Simulation summary

Ca,W-codoped polar orthorhombic HfO<sub>2</sub> (Pca2₁) with 3.12% Ca and 3.12% W on the cation sites, zero stress, single Hf<sub>30</sub>CaWO<sub>64</sub> SQS, homogeneous polarization switching via Pbcm, O ions crossing the cation planes | DFT (r2SCAN) (remark: not checked against measurements) | ΔE<sub>sw</sub> (switching barrier) 175.5 meV per formula unit | energy of the switched state referenced to the as-built state, dopants staying on the same sites 0.6 meV per formula unit | c-axis spontaneous polarization, half the polarization change on switching 70.0 μC cm⁻²
Hf<sub>0.5</sub>Zr<sub>0.5</sub>O<sub>2</sub>:Ba (Pca2₁, 3.12% cation-site substitution, 1.56% of O sites vacant for charge balance), -3% biaxially strained (001) film, disorder represented by a single Zr<sub>16</sub>Hf<sub>15</sub>BaO<sub>63</sub> SQS, concerted polarization flip via Pbcm as the oxygens pass between cations from one side of their plane to the other | DFT (PBEsol) (remark: not checked against measurements) | ΔE<sub>sw</sub> (switching barrier) 105.3 meV per formula unit | energy of the switched state referenced to the as-built state, dopants staying on the same sites 0.4 meV per formula unit | c-axis spontaneous polarization, half the polarization change on switching 61.8 μC cm⁻²
HfO<sub>2</sub>:La (Pca2₁, 6.25% cation-site substitution, 1.56% of O sites vacant for charge balance), -2% biaxially strained (111) film, disorder represented by a single Hf<sub>30</sub>La<sub>2</sub>O<sub>63</sub> SQS, concerted polarization flip via Pbcm as the oxygens pass between cations from one side of their plane to the other | DFT (PBEsol) (remark: not checked against measurements) | ΔE<sub>sw</sub> (switching barrier) 142.4 meV per formula unit | energy of the switched state referenced to the as-built state, dopants staying on the same sites 11.4 meV per formula unit | c-axis spontaneous polarization, half the polarization change on switching 65.0 μC cm⁻²
HfO<sub>2</sub>:Y (Pca2₁, 12.5% cation-site substitution, 3.12% of O sites vacant for charge balance), (111) film, 0% biaxial strain, Hf<sub>28</sub>Y<sub>4</sub>O<sub>62</sub> SQS cell, homogeneous polarization switching via the tetragonal phase | DFT (r2SCAN) (remark: not checked against measurements; the tetragonal structure is distorted) | ΔE<sub>sw</sub> (switching barrier) 44.4 meV per formula unit | energy of the switched state referenced to the as-built state, dopants staying on the same sites 36.0 meV per formula unit | c-axis spontaneous polarization, half the polarization change on switching 36.9 μC cm⁻²